Simulation summary

* Sc$_4$CNSe$_2$ (P2/m), neutral V$_\text{Sc}$ (next to 2 C and 1 N), 32-atom simulation cell, with respect to the elemental phases: LDA (remark: doubtful: it includes the strain energy of another functional's geometry) defect formation enthalpy ΔH$_f$ 4.9 eV
* AgF2H (R-3m), neutral F vacancy, 32-atom cell, from the pure elements: LDA (remark: doubtful: it includes the strain energy of another functional's geometry) defect formation enthalpy ΔH$_f$ 4.2 eV
* Rb$_2$Ag$_2$ZrSe$_2$Te$_2$ (C2), neutral Te$_\text{Ag}$ (site 2 of 2), 36-atom simulation cell, with respect to the elemental phases: r²SCAN defect formation enthalpy ΔH$_f$ 1.6 eV
* Hf3Rh4In (R-3m), neutral Hf vacancy (8-fold site), 32-atom cell, from the pure elements: GGA-PBEsol defect formation enthalpy ΔH$_f$ 2.8 eV
* Ta2W4Mo (R-3m), neutral H interstitial, 28-atom cell, from the pure elements: r2SCAN+SOC (remark: doubtful: it includes the strain energy of another functional's geometry) defect formation enthalpy ΔH$_f$ 0.2 eV
* In$_5$Al$_2$As$_6$Sb (Cm), neutral As$_\text{Al}$ (next to 4 As), 28-atom simulation cell, with respect to the elemental phases: r2SCAN+rVV10 (remark: doubtful: it includes the strain energy of another functional's geometry) defect formation enthalpy ΔH$_f$ 2.4 eV
* PdZrMoSe$_6$ (Cm), neutral V$_\text{Se}$ (site 1 of 6), 27-atom simulation cell, with respect to the elemental phases: rVV10 defect formation enthalpy ΔH$_f$ 1.2 eV
* ordered Si$_{0.5}$Ge$_{0.25}$Sn$_{0.25}$ (R3m), neutral V$_\text{Si}$ (next to 4 Ge), 32-atom simulation cell, with respect to the elemental phases: r2SCAN+SOC (remark: doubtful: it includes the strain energy of another functional's geometry) defect formation enthalpy ΔH$_f$ 2.4 eV
* ordered Y$_2$AgIn$_{0.5}$Ga$_{0.5}$ (R-3m), neutral Ga$_\text{Y}$ (14-fold site), 32-atom simulation cell, with respect to the elemental phases: LDA (remark: doubtful: it includes the strain energy of another functional's geometry) defect formation enthalpy ΔH$_f$ 1.1 eV
* Hf2NbS3Te3 (P3m1), neutral Hf interstitial, 36-atom cell, from the pure elements: r2SCAN+D3(BJ) defect formation enthalpy ΔH$_f$ -1.7 eV
* TiPdZn$_2$ (F-43m), neutral Pd$_\text{Zn}$ (next to 4 Pd and 4 Zn), 32-atom simulation cell, with respect to the elemental phases: GGA-PBEsol defect formation enthalpy ΔH$_f$ 0.0 eV
* Cu$_2$InSe$_2$S (Cc), neutral S$_\text{Se}$ (next to 2 Cu and 2 In), 36-atom simulation cell, with respect to the elemental phases: r²SCAN defect formation enthalpy ΔH$_f$ -0.2 eV
* InGa2PAs2 (Cm), neutral P vacancy, 36-atom cell, from the pure elements: HSE06 (remark: doubtful: it includes the strain energy of another functional's geometry) defect formation enthalpy ΔH$_f$ 3.3 eV
* SnSi4C2Ge3 (Cm), neutral Ge-on-C antisite, 30-atom cell, from the pure elements: GGA-PBEsol defect formation enthalpy ΔH$_f$ -0.4 eV
* La$_2$Rh$_3$Au (R-3m), neutral V$_\text{Au}$, 24-atom simulation cell, with respect to the elemental phases: HSE06 (remark: doubtful: it includes the strain energy of another functional's geometry) defect formation enthalpy ΔH$_f$ 2.4 eV
* Ba2Pt3Ga (Pmm2), neutral Pt vacancy (next to 3 Pt), 24-atom cell, from the pure elements: r2SCAN+SOC (remark: doubtful: it includes the strain energy of another functional's geometry) defect formation enthalpy ΔH$_f$ 0.9 eV
* ordered In$_{0.5}$Ga$_{0.5}$P$_{0.5}$As$_{0.5}$ (P2), neutral V$_\text{P}$ (site 1 of 2), 24-atom simulation cell, with respect to the elemental phases: HSE06 (remark: doubtful: it includes the strain energy of another functional's geometry) defect formation enthalpy ΔH$_f$ 2.8 eV
* GaAl$_2$BAs$_4$ (R3m), neutral As$_\text{Al}$ (site 2 of 2), 32-atom simulation cell, with respect to the elemental phases: HSE06 (remark: doubtful: it includes the strain energy of another functional's geometry) defect formation enthalpy ΔH$_f$ 2.9 eV
* LiCdPSe4 (I-4), neutral Cd-on-Li antisite, 35-atom cell, from the pure elements: GGA-PBEsol defect formation enthalpy ΔH$_f$ 2.1 eV
* ordered InAs$_{0.875}$Sb$_{0.125}$ (P-4m2), neutral Sb$_\text{As}$ (site 3 of 3), 32-atom simulation cell, with respect to the elemental phases: GGA-PBEsol defect formation enthalpy ΔH$_f$ 0.3 eV
* InAl4PAs4 (Imm2), neutral P-on-In antisite, 50-atom cell, from the pure elements: optB88-vdW (remark: doubtful: it includes the strain energy of another functional's geometry) defect formation enthalpy ΔH$_f$ 1.8 eV
* BaIr$_2$ (P4$_3$32), neutral O$_\text{i}$, supercell size: 24 atoms, chemical potential limit: Ir-rich: LAK (remark: doubtful: it includes the strain energy of another functional's geometry) defect formation enthalpy ΔH$_f$ -1.9 eV
* NbCr4Ga (F-43m), neutral Cr-on-Ga antisite, 24-atom cell, from the pure elements: MACE-MPA-0 (machine-learned potential) defect formation enthalpy ΔH$_f$ 1.0 eV
* Rb$_3$RhF$_6$ (P-1), neutral V$_\text{Rb}$ (6-fold site), 30-atom simulation cell, with respect to the elemental phases: GAM (remark: doubtful: it includes the strain energy of another functional's geometry) defect formation enthalpy ΔH$_f$ 3.4 eV